{"formula": "SrNb4O8", "sg": "P63/mmc", "case": "no spin", "xc": "r2SCAN", "atomic volume [A^3/atom]": 15}
{"formula": "cubic AlSb", "xc": "r2SCAN+rVV10", "Wulff shape elongation": 1, "Wulff shape flatness": 1, "surface energy weighted by Wulff facet area fractions [J/m²]": 0.78, "energy of formation for a particle 5 nanometres in size [eV atom⁻¹]": -0.055, "sphericity Ψ of the equilibrium particle shape": 0.93}
{"formula": "Rb₃PbLa₄Ta₅O₂₁", "sg": "Pm, No. 6", "xc": "PBEsol", "atomic volume [A^3/atom]": 17}
{"formula": "BaPdBN", "sg": "P4/nmm, No. 129", "xc": "r2SCAN", "atomic volume [A^3/atom]": 17}
{"formula": "Pt₄Ga₃Ge₄", "sg": "R-3m, No. 166", "xc": "r2SCAN", "calculated Eg [eV]": 0.0}
{"formula": "LiSr2CuAs2", "sg": "P-6m2", "xc": "r2SCAN", "clamped-ion permittivity ε∞ computed with the r2SCAN functional": 9.65}
{"formula": "La₃DyNi₄", "sg": "P3m1, No. 156", "xc": "r2SCAN", "atomic volume [A^3/atom]": 25}
{"formula": "galena (PbS)", "experimental value": "smallest direct gap 0.41 eV (rocksalt, 300 K)", "xc": "HSE06", "calculated Eg (direct) [eV]": 0.80}
{"formula": "Ba₄Sr₄Ca₄H₅F₁₉", "sg": "P-42m, No. 111", "case": "v(H) center", "xc": "r2SCAN, against HSE06's band edges", "donor level below the CBM [eV]": 1.15, "EA − EV [eV]": 4.38, "energy separation between the deepest defect level and the nearest band edge [eV]": 1.15}
{"formula": "In₆IrO₁₂", "sg": "R-3, No. 148", "xc": "r2SCAN+rVV10", "atomic volume [A^3/atom]": 12}
{"formula": "KTi₈O₈N₄", "sg": "P-3m1, No. 164", "xc": "r2SCAN", "bulk modulus B0 [GPa]": 74}
{"formula": "Ca3Sn2Te4", "sg": "R-3m", "xc": "HSE06", "calculated Eg (direct) [eV]": 0.26, "calculated electronic band gap Eg with SOC included [eV]": 0.00}
{"formula": "Cu₂MgSiTe₄", "sg": "Pmn2₁, No. 31", "xc": "HSE06 with spin-orbit coupling", "calculated Eg [eV]": 1.4}
{"formula": "CsBaSr₂Ge₄", "sg": "Pmmn, No. 59", "xc": "r2SCAN", "density [g cm⁻³]": 4.58, "formation energy with respect to competing phases [meV/atom]": 34, "atomisation energy per atom [eV atom⁻¹]": 3.31, "density of states at the Fermi energy [per eV per atom]": 0.30}
{"formula": "(221) Nb₄Co₃NiSn₄ surface", "sg": "P-43m, No. 215", "case": "spin polarization neglected", "xc": "r2SCAN", "surface energy per unit area [J/m²]": 2.0}
{"formula": "TaRu₂Al₂", "sg": "I4/mmm, No. 139", "xc": "r2SCAN", "magnetic moment [μB/atom]": 0.0}